DFT results

Crystal; Symmetry; Case; Functional; Result; experimental value
NiPt2Fe; P2/m; -; PBEsol; "calculated density 15.77 g/cm3; average nearest-neighbor distance ⟨d_NN⟩ 2.619 Å; a-axis lattice constant 4.526 Å; b 2.693 Å; unit-cell parameter c 4.652 Å; angle β between the conventional lattice vectors a and c 110.4 deg"; NiPt2Fe (ferronickelplatinum, P4/mmm): density 15.39 g/cm³
Hf2V2Si3Ge; Pm; -; r2SCAN; "calculated density 8.313 g/cm3; average nearest-neighbor distance ⟨d_NN⟩ 2.498 Å; a-axis lattice constant 5.044 Å; b 3.637 Å; unit-cell parameter c 7.107 Å; angle β between the conventional lattice vectors a and c 109.4 deg"; -
CsCl-type CoSi; Pm-3m; -; PBEsol; "calculated density 6.924 g/cm3; average nearest-neighbor distance ⟨d_NN⟩ 2.384 Å; a-axis lattice constant 2.753 Å; mean Si-site bond distance (CN = 8) 2.384 Å"; CoSi (P213): density 6.57 g/cm³
ZrHfCN; P1; -; PBE; "calculated density 9.899 g/cm3; average nearest-neighbor distance ⟨d_NN⟩ 2.287 Å; a-axis lattice constant 6.381 Å; b 6.391 Å; unit-cell parameter c 6.446 Å"; -
HgBr; I4/mmm; -; r²SCAN+D3(BJ); "calculated density 7.663 g/cm3; average nearest-neighbor distance ⟨d_NN⟩ 2.589 Å; a-axis lattice constant 4.640 Å; unit-cell parameter c 11.29 Å; avg. 1NN shell distance (Br site) 2.589 Å"; density 7.51 g/cm³, a = 4.659, c = 11.132 Å (tetragonal)
chalcostibite-type CuSbSe2; -; -; PBE+D3(BJ); "calculated density 6.197 g/cm3; average nearest-neighbor distance ⟨d_NN⟩ 2.446 Å; a-axis lattice constant 6.314 Å; b 3.967 Å; unit-cell parameter c 14.69 Å; avg. 1NN shell distance (Se site) 2.440 Å"; -
ordered CdS0.5Se0.5; Pmmn; P = 1.5 GPa; rVV10; "calculated density 6.307 g/cm3; average nearest-neighbor distance ⟨d_NN⟩ 2.734 Å; mean Cd-site bond distance (CN = 3) 2.779 Å"; -
ThP2; P4/nmm; -; r2SCAN; "calculated density 7.370 g/cm3; average nearest-neighbor distance ⟨d_NN⟩ 2.868 Å; a-axis lattice constant 3.975 Å; unit-cell parameter c 8.385 Å; avg. 1NN shell distance (P site) 2.934 Å"; -
HfZn2GeO6; R3; -; PBEsol; "calculated density 7.572 g/cm3; average nearest-neighbor distance ⟨d_NN⟩ 1.936 Å; a-axis lattice constant 5.138 Å"; -
Sr3ScNbO7; I4mm; -; PBEsol; "calculated density 5.078 g/cm3; average nearest-neighbor distance ⟨d_NN⟩ 2.107 Å; a-axis lattice constant 4.008 Å; unit-cell parameter c 20.88 Å; mean Sc-site bond distance (CN = 5) 2.020 Å"; -
ordered Si0.75Ge0.25; P-4m2; -; PBE; "calculated density 3.080 g/cm3; average nearest-neighbor distance ⟨d_NN⟩ 2.386 Å; a-axis lattice constant 3.912 Å; unit-cell parameter c 5.526 Å; mean Ge-site bond distance (CN = 4) 2.414 Å"; -
Ti2P4S; P-6m2; -; PBEsol; "calculated density 2.831 g/cm3; average nearest-neighbor distance ⟨d_NN⟩ 2.335 Å; a-axis lattice constant 4.166 Å; unit-cell parameter c 9.822 Å; mean S-site bond distance (CN = 3) 2.405 Å"; -